Simulation summary

## Ir substituting for one Al atom at a depth of 1.1 Å in Al-terminated Al3Ti(110)
rev-vdW-DF2 results
vertical offset of Ir above the highest atoms of the clean substrate: -1.27 Å
Ir offset from the lattice site: 0.17 Å
d_min(Ir–Al): 2.70 Å
d_min(Ir–Ti): 2.72 Å
Bader charge on Ir: -2.75 e
maximum atomic displacement d_max in the host: 0.15 Å

## Ir in place of one Mo atom 1.5 Å below the Si-terminated Mo3Si(110) surface
rev-vdW-DF2 results
vertical offset of Ir above the highest atoms of the clean substrate: -1.61 Å
Ir offset from the lattice site: 0.08 Å
d_min(Ir–Mo): 2.50 Å
d_min(Ir–Si): 2.67 Å
Bader charge on Ir: -1.05 e
maximum atomic displacement d_max in the host: 0.07 Å

## one Ir atom filling a monovacancy 1.2 Å beneath the Cu(110) surface
rev-vdW-DF2 results
vertical offset of Ir above the highest atoms of the clean substrate: -1.13 Å
Ir offset from the lattice site: 0.03 Å
d_min(Ir–Cu): 2.53 Å
Bader charge on Ir: -0.55 e
maximum atomic displacement d_max in the host: 0.06 Å